BiCu2NpO2S2 (P4mm) by r²SCAN → saturation magnetic polarisation J_s 0.36 T
tetragonal perovskite barium titanium oxide, iron at the barium position (Fe_Ba), in the growth that favours it most by r²SCAN with HSE06 band edges (remark: By its imaginary polar vibration the perfect crystal would distort at 0 K, and these numbers are for the undistorted form) → formation energy at the VBM for charge state +2 -2.07 eV, formation energy at the VBM for charge state +1 -0.94 eV, formation energy at the VBM for charge state 0 1.47 eV
Y2SiO5 (P21/c), Fe on Y's site, site 4e at 0.03 0.13 0.23 by r²SCAN with HSE06 band edges → charge-state transition level (2−/3−) under the CBM 0.12 eV
β-gallium(II) selenide (P63/mmc), p-type conduction by HSE06+SOC → Seebeck coefficient at 300 K and a carrier concentration of 1e+21 cm⁻³ 27 uV/K
C15H12F3N3 (P-1) by r²SCAN+rVV10 shifted to the HSE06 gap → V_d 10
As2HgO7Ra (P-1) by r²SCAN → V_zz(Hg) -32.3 ×10²¹ V/m², EFG asymmetry (Hg) 0.88, Hg quadrupolar coupling magnitude 302 MHz, max. NQR freq. (Hg) 169 MHz
Rb3Ta(O2)4 (I-42m), electrons by HSE06+SOC → peak τ-scaled power factor σS²/τ at 300 K 11 ×10¹⁰ W/(m K² s), peak τ-scaled power factor σS²/τ at 600 K 25 ×10¹⁰ W/(m K² s), peak τ-scaled power factor σS²/τ at 900 K 32 ×10¹⁰ W/(m K² s)
Sm3Au3Bi4 (I-43d), O on Bi's site by HSE06 (remark: 4f levels left out) → charge-state transition level (0/−) referenced to the VBM 0.45 eV, charge-state transition level (0/−) under the CBM 0.32 eV, charge-state transition level (−/2−) referenced to the VBM 0.60 eV, charge-state transition level (−/2−) under the CBM 0.17 eV, charge-state transition level (2−/3−) referenced to the VBM 0.68 eV, charge-state transition level (2−/3−) under the CBM 0.09 eV
barium hexafluoroiridate(IV) (BaIrF6) (R-3m) by r²SCAN → Ir quadrupolar coupling magnitude 820 MHz, max. NQR freq. (Ir) 411 MHz
zinc(II) sulfide (ZnS) (P63mc), p-type conduction by HSE06+SOC → Seebeck coefficient at 600 K and a carrier concentration of 1e+18 cm⁻³ 665 uV/K, Seebeck coefficient at 600 K and a carrier concentration of 1e+19 cm⁻³ 467 uV/K, Seebeck coefficient at 600 K and a carrier concentration of 1e+20 cm⁻³ 277 uV/K
I-Cu2WS4 (I-42m), W on S's site by r²SCAN+rVV10 with HSE06 band edges (remark: further charges may be stable) → charge-state transition level (+/0) referenced to the VBM 0.98 eV
Ge2IrRhZn4 (P-6m2), 193Ir Mössbauer spectrum by r²SCAN → quadrupole splitting (QS) at the Ir site -0.80 mm/s, V_zz(Ir) -5.20 ×10²¹ V/m², EFG asymmetry (Ir) 0.00
antimony tritelluride (Sb2Te3) (P-3m1), free carriers (electrons) by r²SCAN+SOC (remark: The undoped crystal's own electrons and holes change the coefficient by 10 μV/K or more up to 10¹⁸ per cm³ at 300 K, up to 10¹⁹ at 600 K and up to 10²⁰ at 900 K, and the second set's often at heavier doping and lower temperature too. Those values hang on the gap, and on giving electrons and holes the same relaxation time. r2SCAN usually makes a gap too narrow. HSE06 gives these bands a gap of 0.16 eV) → peak τ-scaled power factor σS²/τ at 900 K 89 ×10¹⁰ W/(m K² s)
alpha-bismuth orthotantalate, bismuth interstitial (Bi_i) by r²SCAN with HSE06 band edges (remark: further charges may be stable) → charge-state transition level (5+/4+) referenced to the VBM 0.89 eV
Cl2F8Na (C2/c) by r²SCAN → V/N 15.4 Å3/atom
GeHfTe (P4/nmm), free carriers (electrons) by HSE06+SOC → Seebeck coefficient at 900 K and a carrier concentration of 1e+18 cm⁻³ 4 uV/K, Seebeck coefficient at 900 K and a carrier concentration of 1e+19 cm⁻³ 4 uV/K, Seebeck coefficient at 900 K and a carrier concentration of 1e+20 cm⁻³ 4 uV/K
AlIr2Mn (P4/mmm) by r²SCAN+SOC → MAE per unit volume 2.42 MJ/m³, E_MAE 0.83 meV per magnetic atom
LaSbY (P4/nmm), 121Sb Mössbauer spectrum by r²SCAN+rVV10 → electric quadrupole interaction parameter eQV_zz for antimony -0.98 mm/s, V_zz(Sb) 2.23 ×10²¹ V/m²
AcFe2RhO6(O2) (P2/m) by r²SCAN+SOC → MAE per unit volume 0.18 MJ/m³, E_MAE 0.058 meV per magnetic atom
GaIrLa (P63/mmc) by r²SCAN → Ir quadrupolar coupling magnitude 626 MHz, max. NQR freq. (Ir) 313 MHz
SiO2 (101) [I-42d] on top of NiTiO3 (0001) [R-3] by r²SCAN+rVV10 → work of separation 1.06 J/m², interface dipole Δ 2.45 eV
CaTi4(PO4)6 (R-3), at 300 K by r²SCAN → single-grain lattice thermal conductivity κ_l (c axis, 100 nm grain) 1.6 W m⁻¹ K⁻¹
tungsten digermanide (WGe2) (Pnma) by r²SCAN+SOC (remark: The undoped crystal's own electrons and holes change the coefficient by 10 μV/K or more up to 10²¹ per cm³ at 300 K, up to 10²¹ at 600 K and up to 10²¹ at 900 K, and the second set's often at heavier doping and lower temperature too. Those values hang on the overlap, and on giving electrons and holes the same relaxation time. HSE06 gives these bands no gap) → undoped Seebeck coefficient at 300 K 7 uV/K, undoped Seebeck coefficient at 900 K 5 uV/K
IrSb3 (Im-3), at 600 K by r²SCAN → κ_ph 8.3 W m⁻¹ K⁻¹, lattice thermal conductivity without isotope scattering 8.3 W m⁻¹ K⁻¹, κ_L at 100 nm grain size 3.9 W m⁻¹ K⁻¹, thermal diffusivity α (lattice only) 5.1 mm²/s, isochoric heat capacity per unit volume 1.61 MJ/(m³ K), heat-capacity-weighted phonon–phonon linewidth in per cent of frequency 0.50